DFT-PBEsol run on ScZrCu4Ga2 in P-6m2, (11-20) surface, 4.2 Å film finished: density of states within about 0.2 eV of the Fermi level = 0.662 states/eV per atom
DFT-PBEsol run on (10-10)-oriented CuAu5 surface in No. 189, 12.7 Å thick film finished: surface energy = 1.25 J/m2